First-principles data

| crystal | space group | case | functional | remark | result | experimental value |
|---|---|---|---|---|---|---|
| Cu₃Mg₂Pd | R3̄m | (0001) slab | DFT (r2SCAN) | - | surface energy 1.39 J/m² | - |
| Cu2InAlSe2S2 | C2 | (001) surface | DFT (r2SCAN) | - | surface energy 0.61 J/m² | - |
| Co₄O₈Sr | R3̄m | - | HSE06 (on a learned potential's structures, which DFT didn't relax again where its forces were small, with any size correction from that potential's own relaxations, and in HSE06's lattice) | - | HSE06 migration barrier of interstitial Cu along the lowest-energy path 0.677 eV | - |
| rhombohedral samarium oxyfluoride | - | (0001) slab | DFT (r2SCAN) | 4f levels left out | IP 6.48 eV | - |
| F₂O₅S₂ | P4̄2₁c | (103) slab | r²SCAN+rVV10 | perhaps lowered by a distortion | surface energy 0.12 J/m² | - |
| Ag₅Se₃ | P1̄ | (010) slab | DFT (r2SCAN) | - | surface energy 0.27 J/m² | - |
| CsSCN | Pnma | - | DFT (r2SCAN) | - | density 2.97 g/cm³; formation energy with respect to competing phases 7 meV per atom; cohesive energy (E_coh) 4.57 eV/atom | density = 2.98 g/cm³ (orthorhombic) |
| beta-Mn-type Al₂CMo₃ | - | (310) slab | r²SCAN+rVV10 | - | surface energy 2.66 J/m² | - |
| cubic Laves phase HfNi₂ | - | (100) slab | DFT (r2SCAN) | - | E_ad (intact NH₃, r2SCAN) -1.33 eV | - |
| HoPdSn | Pnma | (201) slab | DFT (r2SCAN) | - | surface energy 1.24 J/m² | - |
| C₅MgTh₈ | C2/m | - | DFT (r2SCAN) | - | ΔH_f -0.32 eV/atom | - |
| LuSbTi | I4/mmm | - | DFT (r2SCAN) | - | net magnetic moment μ 0.00 μB per atom | - |